B2 S6 Si1 Sr1 (P1); RPA@r2SCAN; ΔHf -1.11 eV/atom
As1 B5 P2 Sb2 (R3m); DFT-r2SCAN; mean atomic volume 14.6 Å^3/atom
magnesium gallium selenide (R-3m); PET-OMat-S+D3(BJ) (machine-learned potential) (remark: without LO-TO splitting); highest-frequency Γ mode without LO–TO splitting 314 cm⁻¹
Al1 Cl2 Cr1 O2 (Pmm2); rVV10; calculated band gap 1.16 eV